Simulation summary

compound & case & theory & remark & result \\
\hline
a free-standing (001) film of 7 cation layers cut from polar orthorhombic (Pca21) ZrO2 & polar axis c, bare, faces named by its polarization as cut & r2SCAN+rVV10 & this method missed its lab check; the film left that phase as it relaxed, and what it became depends on the search & change from the bulk in the spacing between cation layers 1 and 2 (counted from the polarization's positive face) 4.7 %; change from the bulk in the spacing between cation layers 3 and 4 (counted from the polarization's positive face) 3.7 %; change from the bulk in the spacing between cation layers 4 and 5 (counted from the polarization's positive face) 3.7 % \\
isolated Al₂O₃(010) slab of 9 cation layers built from the θ phase (C2/m) & 11.8 x 2.9 x 5.6 Å reference cell for hkl, uncovered surfaces & r2SCAN+rVV10 & this method missed its lab check & change from the bulk in the spacing between cation layers 1 and 2 (counted from the surface, mean of both faces) 13.9 %; change from the bulk in the spacing between cation layers 2 and 3 (counted from the surface, mean of both faces) -3.3 %; change from the bulk in the spacing between cation layers 3 and 4 (counted from the surface, mean of both faces) 1.6 %; change from the bulk in the spacing between cation layers 4 and 5 (counted from the surface, mean of both faces) -0.4 % \\
a free-standing (111) film of 5 cation layers cut from non-polar orthorhombic (Pbcn) Hf0.5Zr0.5O2 & indexed on a 4.9 × 5.7 × 5.2 Å cell, Hf and Zr in alternate planes, at -1.5% biaxial strain, bare & r2SCAN+rVV10 & this method missed its lab check; it may have no barrier to the lower form; only metastable & change from the bulk in the spacing between cation layers 1 and 2 (counted from the polarization's positive face) -6.8 %; change from the bulk in the spacing between cation layers 2 and 3 (counted from the polarization's positive face) -5.3 %; change from the bulk in the spacing between cation layers 3 and 4 (counted from the polarization's positive face) -2.8 %; change from the bulk in the spacing between cation layers 4 and 5 (counted from the polarization's positive face) 1.9 % \\
unsupported orthorhombic SnO₂(001) film (α-PbO₂ type, Pbcn, 4 cation layers) & 4.7 x 5.7 x 5.2 Å reference cell for hkl, uncovered surfaces & r2SCAN+rVV10 & this method missed its lab check; it may have no barrier to the lower form; only metastable & change from the bulk in the spacing between cation layers 1 and 2 (counted from the surface, mean of both faces) -0.6 %; change from the bulk in the spacing between cation layers 2 and 3 (counted from the surface, mean of both faces) 1.0 % \\